{"compound": "InGaZnO4 (IGZO)", "space_group": "P2/m, monoclinic", "system": "(N_O + Zn_Ga) complex, with its cations ordered, on the O site with 1 Ga + 3 In neighbours at a mean 2.15 Å, net spin 1 μB at charge +3 and 2 μB at charge +2, in a metastable form at charge +2", "method": "r²SCAN", "remark": "it has rearranged away from the named sites; an unsure charge correction; such values missed their lab check", "Franck–Condon relaxation energy in charge state +3 after a vertical transition from charge state +2 [eV]": 0.90, "S (q = +3, from the q = +2 geometry)": 36, "effective phonon frequency ħΩ for charge state +3 in the +3/+2 configuration coordinate diagram [meV]": 19, "effective phonon frequency ħΩ for charge state +2 in the +3/+2 configuration coordinate diagram [meV]": 16, "emission FWHM at 0 K for hole capture in charge state +2 [eV]": 0.43}
{"compound": "amorphous In-Ga-Zn oxide (In:Ga:Zn = 4:1:1)", "system": "O atom (neighbours Zn at 1.96 Å (which has 4 O), In at 2.12 Å (5 O), In at 2.20 Å (6 O), In at 2.24 Å (5 O)), defect-free, quenched sample 5, rearranged to a lower form, 1 eV broadening, energy scale calibrated to ZnO's measured peak", "method": "r²SCAN with a full core hole", "remark": "not checked against measurements; a learned potential made the glass", "O K-edge absorption cross section at the 1st of 2 peaks [Mb]": 1.30, "oxygen K-edge photoabsorption cross section at peak 2 of 2 [Mb]": 0.61}
{"compound": "MgO (magnesia)", "system": "(N_O + N_O) complex, charge +3, spin 1/2, about C2v symmetry, nucleus: Mg with 5 O at 1.97 to 2.13 Å and 1 N at 2.17 Å, 2.17 Å from the atom with the most spin, mean of 2 alike", "method": "DD-PBE0 on HSE06 geometries", "²⁵Mg nuclear quadrupole coupling constant [MHz]": 1.45, "site spin magnetisation (Voronoi-cell integration) [electrons]": 0.021}
{"compound": "HfO2 (polar orthorhombic Pca2₁) doped with Sc on 6.25% of the cation sublattice and charge-balanced by vacancies on 1.56% of O sites", "system": "(001) film at +2% biaxial strain, one quasi-random Hf30Sc2O63 cell, uniform polarization reversal with the polar and spacer layers swapping roles", "method": "r²SCAN+rVV10", "remark": "not checked against measurements; the path passes a structure below both polar states", "barrier height for polarization switching [meV per formula unit]": 19.3}
{"compound": "AlN (aluminum nitride)", "system": "Pd_Al, charge +2, spin 1/2, about Cs symmetry, nucleus: N with 3 Al at 1.94 to 1.96 Å and 1 Pd at 1.96 Å, 1.96 Å from the atom with the most spin", "method": "DD-PBE0 on HSE06 geometries", "isotropic ¹⁴N hfcc [MHz]": 1.18, "nitrogen-14 anisotropic hyperfine parameter (A∥ − a)/2 [MHz]": 3.37, "e²Qq/h (¹⁴N) [MHz]": 6.11, "site spin magnetisation (Voronoi-cell integration) [electrons]": 0.043}
{"compound": "gas-phase protolysis Ir(CH2CHCHCH2)Cp + CH3OH → Ir(CH2CHCHCH2)(CH3O) + CpH", "method": "ωB97M-V//ωB97X-D3(BJ)", "Eckart tunnelling factor κ at 100 °C for the highest TS": 1, "Eckart tunnelling factor κ at 200 °C for the highest TS": 1, "Eckart tunnelling factor κ at 300 °C for the highest TS": 1, "Eckart tunnelling factor κ at 400 °C for the highest TS": 1}
{"compound": "LaF3(0001)", "system": "ligand transfer F* + GaCl3 → Cl* + GaFCl2, which hands Cl to a top La atom (originally bonded to 9 F), 1.33 nm² cell", "method": "r²SCAN+rVV10", "remark": "this method missed its lab check on barriers; a higher saddle may lie on the way; a lower path may exist", "ΔE‡ relative to the adsorbed state [eV]": 1.08, "saddle-point energy relative to the separated reactants [eV]": -0.68, "E_a,rev (from the adsorbed products) [eV]": 0.30}
{"compound": "amorphous HfO2 film on amorphous In2O3", "system": "O atom (bonded to 1 H at 0.97 Å and 2 In at 2.09 to 2.18 Å; bonded to the added H; 2.7 Å into the amorphous In2O3 from the interface) at interstitial H (charge +1; 2.1 Å into the amorphous In2O3 from the interface) in a stack", "method": "HSE06", "remark": "one small model of the interface", "q_IAO(O) in the ground state [e]": -0.76}
{"compound": "amorphous Al2O3 sandwiched between Mo(110) electrodes with 6.2 additional O atoms/nm²", "system": "Al atom (bonded to 4 O at 1.77 to 1.88 Å; 2.6 Å from the defect's centre; 2.5 Å into the amorphous Al2O3 from the electrode's outer plane) at H on O's site (1.0 Å outside the electrode's outer plane) in a stack", "method": "r²SCAN ΔSCF", "remark": "atoms' shifts narrowly missed their lab check; one small model of the interface; the stack has a lower, rebuilt form; the frozen core made Al's shifts 12% off in test molecules", "Al 2p CLS vs. the same atom with the defect absent [eV]": -0.16}
{"compound": "amorphous Ga-Zn-O with Ga:Zn = 1:1", "system": "O atom (bonded to 1 Ga and 2 Zn; 3.12 Å from the defect) at an O vacancy (charge +2; the missing O was bonded to 2 Ga and 1 Zn; nearest metals Ga at 1.8 Å, Zn at 2.5 Å, Ga at 2.6 Å, Ga at 2.7 Å and Ga at 3.4 Å)", "method": "HSE06 on r²SCAN geometries", "remark": "such values missed their lab check; a learned potential made the glass; includes a lasting rearrangement of the glass; the sign means little, as η is near 1", "¹⁷O quadrupolar coupling constant C_Q [MHz]": -4.19}
{"compound": "amorphous In-Zn-O with In:Zn = 1:5", "system": "O atom (bonded to 2 In and 2 Zn; 3.78 Å from the defect) at two interstitial H from a split H2 (charge 0; as one H on metal and a hydroxyl; the metals nearest to either H are Zn at 1.6 Å, Zn at 2.4 Å, Zn at 2.5 Å, In at 2.6 Å and In at 2.7 Å)", "method": "r²SCAN", "remark": "such values missed their lab check; a learned potential made the glass; includes a lasting rearrangement of the glass", "¹⁷O quadrupolar coupling constant C_Q [MHz]": 1.74, "quadrupole asymmetry parameter η": 0.79}
{"compound": "(111)-oriented germanium passivated with one hydrogen atom on each topmost atom", "system": "ordered monolayer of the alkyne C14H26 (Ge-H* + R-C≡CH → Ge-CH=CHR*, R = dodecyl)", "method": "r²SCAN+rVV10 on rev-vdW-DF2 geometries", "remark": "not checked against measurements; a small difference, which magnifies errors", "energy change per molecule added on taking the packing density from 3.61 to 4.81 per nm² (negative if energy is released) [eV]": -3.3}
{"compound": "otherwise adsorbate-free Si(001)-(2×1) capped by one monolayer of Ge", "system": "reaction GeCl3* → GeCl2* + Cl* (decomposition of an adsorbed fragment; the group's Cl moves to a surface Ge atom that is two bonds from its site, and its Ge atom bonds to a surface Ge atom that is two bonds from its site) at the two atoms of one dimer (Ge-GeCl3 and Ge-Cl), 2.36 nm² cell", "method": "RPBE//r²SCAN+rVV10", "remark": "r2SCAN+rVV10 missed its lab check on barriers; a state with two lone dangling bonds may have a lower, spin-polarized form; may be too high, as neighbouring dimers tilt alike at a saddle", "E_act [eV]": 0.63, "ΔE‡_rev [eV]": 0.53}
{"compound": "Ir (iridium)", "space_group": "Fm-3m, cubic", "system": "decohesion at a (111) layer of copper atoms substituting for iridium, 3.91 Cu per nm² or 1 per 4 primitive cells of the plane, neutral cell, cut between atomic planes 2.22 Å apart", "method": "r²SCAN", "cleavage stress σ at an opening of 0.25 Å (unrelaxed) [GPa]": 34.3, "cleavage stress σ at an opening of 0.45 Å (unrelaxed) [GPa]": 40.0, "cleavage stress σ at an opening of 0.65 Å (unrelaxed) [GPa]": 37.3, "cleavage stress σ at an opening of 0.9 Å (unrelaxed) [GPa]": 29.7, "cleavage stress σ at an opening of 1.4 Å (unrelaxed) [GPa]": 15.3, "cleavage stress σ at an opening of 2.2 Å (unrelaxed) [GPa]": 4.56}
{"compound": "amorphous In-Ga oxide (In:Ga = 1:5)", "system": "O atom (bonded to 1 In and 2 Ga; 3.83 Å from the defect) at interstitial H (charge +1; as a hydroxyl; nearest metals Ga at 2.4 Å, Ga at 2.6 Å, Ga at 2.9 Å, Ga at 2.9 Å and In at 3.1 Å)", "method": "r²SCAN", "remark": "such values missed their lab check; a learned potential made the glass; includes a lasting rearrangement of the glass", "¹⁷O quadrupolar coupling constant C_Q [MHz]": 4.11, "quadrupole asymmetry parameter η": 0.10}
{"compound": "clean Co(0001) surface", "system": "C atom (in C2H5Zn; bonded to 2 H, C and Zn) of the adsorbed product of the step ZnEt2 → ZnEt* + Et*, coverage 1.19 per nm²", "method": "r²SCAN+rVV10", "remark": "the product may have lower forms", "C–H bond length [Å]": 1.09, "internuclear distance of the carbon-carbon bond [Å]": 1.53, "C–Zn bond length [Å]": 1.96, "vertical offset Δz from the highest non-H atom of the pre-adsorption surface [Å]": 4.0}
{"compound": "beta-gallium(III) oxide", "system": "Sb_Ga, on the Ga site with 6 O neighbours at a mean 2.00 Å, net spin 0 μB at charge +2 and 1 μB at charge +1", "method": "r²SCAN", "remark": "one charge is never the lowest (negative U); this method missed its lab check", "charge-state transition level (+2/+1) referenced to the VBM [eV]": 2.80, "charge-state transition level (+2/+1) under the CBM [eV]": 0.23}
{"compound": "GaInSSe2 monolayer (α-In2Se3 type, Se-Ga-S-In-Se bottom to top)", "system": "relaxed from a polar start, fourfold metal below and sixfold above", "method": "HSE06 on r²SCAN+rVV10 geometries", "remark": "not checked against measurements", "out-of-plane dipole moment per unit area P_2D (positive upward) [pC/m]": -14.01, "out-of-plane electrostatic potential difference Δφ, vacuum above minus below [V]": -1.582}
{"compound": "Pb/1T-PtS2 monolayer with one upper-face S monovacancy (one Pb atom, no substrate)", "method": "rev-vdW-DF2 on r²SCAN+rVV10 geometries", "remark": "the same calculation in r2SCAN+rVV10 missed its lab check; may not be converged", "ΔE_TS for atom permeation, referenced to the gas-phase atom [eV]": -0.85, "E_TS for penetration vs. adatom on the pristine sheet [eV]": 0.88}
{"compound": "bond-breaking step that turns adsorbed CH2CCH2 into adsorbed CH2CCH plus hydrogen adatom on Hf/N-terminated HfN(100)", "method": "harmonic transition-state theory on r²SCAN+rVV10//rev-vdW-DF2", "remark": "the same calculation in rev-vdW-DF2 missed its lab check on barriers", "base-10 logarithm of the forward reaction rate constant in s⁻¹ at 200 °C": 2.0, "base-10 logarithm of the forward reaction rate constant in s⁻¹ at 300 °C": 4.0, "base-10 logarithm of the forward reaction rate constant in s⁻¹ at 400 °C": 5.5, "log10 of the backward rate constant in site⁻¹ s⁻¹ at 300 °C and unit coverages": 3.6, "log10 of the reactive uptake coefficient per gas-surface collision at T = 300 °C": 0.0}
{"compound": "hydroxylated monoclinic HfO2(001) surface (7.6 bridging OH/nm²)", "system": "surface O atom (bonded to 2 Hf, and to B of the adsorbate; accepting an H bond from O; 0.1 Å below the adsorbate-free surface's top heavy atom) beside intact adsorbed BF3, coverage 0.95 per nm²", "method": "r²SCAN ΔSCF on r²SCAN+rVV10 geometries", "remark": "its lab check passed, but had no case like this", "E_B(O 1s) (adsorbate-free surface E_vac = 0, calibrated to one experimental line) [eV]": 536.38, "O 1s CLS relative to the substrate component [eV]": 1.08, "ΔBE_initial(O 1s) vs. substrate peak [eV]": 0.27, "O 1s core-level shift from the substrate line (final-state part only) [eV]": 0.81}
{"compound": "A-type lanthana", "system": "(Al_La + Ge_La) complex, charge 0, spin 1/2, about C1 symmetry, nucleus: O with 1 Ge at 1.80 Å and 3 La at 2.55 to 2.71 Å, 1.8 Å from the atom with the most spin, mean of 2 alike", "method": "HSE06", "remark": "this charge is never the stable one", "oxygen-17 hyperfine interaction tensor eigenvalue closest to zero [MHz]": -24.5, "oxygen-17 hyperfine interaction tensor eigenvalue with the middle absolute value [MHz]": -24.6, "¹⁷O principal hyperfine coupling constant (largest in magnitude) [MHz]": -76.1, "core-polarization contribution to the ¹⁷O isotropic hyperfine coupling constant [MHz]": 13.7}
{"compound": "amorphous In-Zn-O with In:Zn = 1:2", "system": "O atom (neighbours Zn at 1.97 Å (which has 4 O), Zn at 1.98 Å (4 O), Zn at 2.02 Å (4 O), In at 2.16 Å (6 O)), defect-free, quenched sample 3, 1 eV broadening, energy scale calibrated to ZnO's measured peak", "method": "r²SCAN with a full core hole", "remark": "not checked against measurements; a learned potential made the glass", "O K-edge absorption cross section at the 1st of 3 peaks [Mb]": 1.05, "oxygen K-edge photoabsorption cross section at peak 2 of 3 [Mb]": 0.90, "σ_abs at the 3rd of 3 O K-edge peaks [Mb]": 0.37}
{"compound": "amorphous In-Ga-Zn-O (In:Ga:Zn = 1:3:6)", "system": "O atom (bonded to 1 Ga and 2 Zn; 2.71 Å from the defect) at an O vacancy with one H 3.6 Å away (charge -1; as H on metal; the missing O was bonded to 4 Zn; the metals nearest to the vacant site are Zn at 1.6 Å, In at 1.6 Å, Zn at 1.9 Å, Zn at 3.3 Å and Zn at 3.5 Å)", "method": "HSE06 on r²SCAN geometries", "remark": "such values missed their lab check; a learned potential made the glass; metals trap two of the electrons, and in HSE06 such forms are almost never as stable as charge +1", "¹⁷O quadrupolar coupling constant C_Q [MHz]": 4.54}
{"compound": "[Ce(C6H6NO6)(H2O)5] in water", "system": "distorted capped square antiprismatic, doublet, ligand bound by 1 amine N and 3 carboxyl O; ligand, in any protonation state: nitrilotriacetate", "method": "B3LYP-D4/C-PCM with no outer waters", "O–H bond length of the H with the most positive partial charge [Å]": 0.970, "ZPVE [kJ mol⁻¹]": 651.3, "CN of Ce": 9}
{"compound": "ZrN(100) surface carrying 4.8 adsorbed sulfur atoms per nm², with no adsorbates beforehand", "system": "reaction S(g) → S(surface), 0.84 nm² cell", "method": "rev-vdW-DF2//r²SCAN+rVV10", "remark": "not checked against measurements; a rebuilt layer, which a real surface needn't reach", "mean energy of reaction for building up this coverage from zero [eV]": -4.57}
{"compound": "gas-phase dissociation Sc(OH)(OiPr)2 → Sc(OH)(OiPr) + OiPr", "method": "ωB97M-V//ωB97X-D3(BJ)", "remark": "not checked against measurements", "bond dissociation energy at 0 K [eV]": 4.95}
{"compound": "C diffusing along the Σ11 (113)[1-10] STGB of fcc Cu", "method": "PBEsol", "remark": "the same calculation in r2SCAN missed its lab check", "segregation energy referenced to the solute's lowest-energy site in bulk Cu (negative values favor segregation) [eV]": -0.79}
{"compound": "InP (indium(III) phosphide)", "system": "Si_In, charge +1, Td symmetry, local vibrational mode: the highest of 2 found about its light atoms, 3-fold degenerate", "method": "r²SCAN", "remark": "further local modes may be missing", "harmonic vibrational frequency shift on substituting ³⁰Si for the defect's ²⁸Si [1/cm]": -8.1}
{"compound": "O vacancy near the interface in HfO2/SiO2/Si(001)", "system": "1.6 Å into the amorphous HfO2 from interface 2, the first interface of SiO2 with HfO2, total charge 0, reaction: the O vacancy + H2 → 2 H on its cations", "method": "r²SCAN", "remark": "one path at one site in one model; a lower spin state wasn't relaxed; only H's modes are counted, with one too many at the saddle; not checked against measurements", "forward-barrier shift from zero-point motion with hydrogen [eV]": -0.054, "zero-point energy correction to the forward activation energy, with deuterium [eV]": -0.038, "zero-point correction to the reverse barrier with hydrogen [eV]": -0.034, "ΔE_ZPE,rev (D) [eV]": -0.024, "zero-point energy of the products minus that of the reactants, with hydrogen [eV]": -0.020, "zero-point energy correction to the reaction energy, with deuterium [eV]": -0.014}
{"compound": "N2 adsorbed on the Si/Ti termination of Ti5Si3(0001)", "method": "detailed balance with unit sticking on optB88-vdW//rev-vdW-DF2", "remark": "the same calculation in rev-vdW-DF2 missed its lab check on binding energies; the program warned about an electronic state", "log10(k_des/s⁻¹) at 200 °C": -8.4, "log10(k_des/s⁻¹) at 300 °C": -4.1, "log10(k_des/s⁻¹) at 400 °C": -1.0}
{"compound": "bare Au(111) surface", "system": "ordered monolayer of the carboxylic acid C3H6O2 (R-COOH → RCOO* + ½ H2, R = ethyl), 5.49 molecules per nm², 2 per cell", "method": "r²SCAN+rVV10 on rev-vdW-DF2 geometries", "remark": "not checked against measurements; without the herringbone reconstruction", "per-molecule reaction energy ΔE_r (from the uncoated surface and gaseous reactant, ΔE_r < 0 favorable) [eV]": -0.02, "substrate workfunction (WF) before SAM deposition [eV]": 5.28}